Calculated properties

## double perovskite Ca3WO6, (0 1 0)-oriented surface
DFT-r2SCAN results
surface energy: 1.1 J/m2

## Al2TeO6 [Pnma], (2 0 1)-oriented surface
DFT-r2SCAN results
surface energy: 1.5 J/m2

## Mg11Al6Ti6O32 (magnesium aluminum titanium oxide) [C2/m], ion: Cu, by: interstitial, directions: 1
a learned potential (on structures that it relaxed and DFT didn't) results
migration barrier for interstitial Cu along the easiest path, by a learned potential: 3.21 eV

## RhTi23O48 (rhodium titanium oxide) [Cm]
r2SCAN+U results
volume: 12 Å³/atom

## BaLuGaO4 [Pnma]
r2SCAN+rVV10 results
magnetic moment: 0.0 μB/atom

## Al5GeP4 [I-4], (1 1 0)-oriented surface
DFT-PBEsol results
work function: 4.5 eV

## Be3ScN3 (beryllium scandium nitride) [P6_3/mmc], compare: mixture
RPBE against the same mixture relaxed again results
energy in RPBE above the mixture of its competing phases: 76 meV per atom

## Rb2Au intermetallic [P4_2/mnm]
DFT-r2SCAN results
largest atomic moment: 0.05 μB
magnetisation: 0.05 T
size of the spin polarisation at Fermi level: 13 %

## Ca2PbZrO6 (calcium lead zirconium oxide) [P-1]
DFT-r2SCAN results
formation energy: -2.8 eV/atom

## NiFe2O4 (nickel iron oxide) [P4_122], (0 0 1)-oriented surface
DFT-r2SCAN results
remark: may be polar
surface energy: 1.6 J/m2

## Y5Ru2O12 [C2/m]
DFT-r2SCAN results
magnetic moment: 0.0 μB/atom

## TlF3·H2O [C2/m]
r2SCAN+rVV10 results
formation energy: -1.6 eV/atom